Computed values

At the rVV10 level, an atomically thin sheet of Hf₂Pt₃S₇Se₃ (space group Cm) (1L) shows a computed smallest valence-to-conduction band gap at the same k-point of 0.852 eV.
At the PBEsol+DMFT level, HfNi₂Si₂ (space group I4/mmm) shows a maximum long-time d-shell magnetic moment in the paramagnetic phase of 0.052 μB and a largest unscreened (instantaneous) d-shell local moment of 0.963 μB.
According to WC, the Nb₂CN(112̄0) surface (space group P3m1) (film 7.7 angstroms in thickness) has a work function φ of 3.49 eV.
According to DFT-HSE06, the ZrPd₂O₆(112̄0) surface (space group P3̄1m) (film 10.2 angstroms in thickness) has a mean NN distance of 1.945 Å, a distance between the top and bottom atomic planes of the slab of 9.219 Å and a minimum nearest-neighbour distance of 1.903 Å.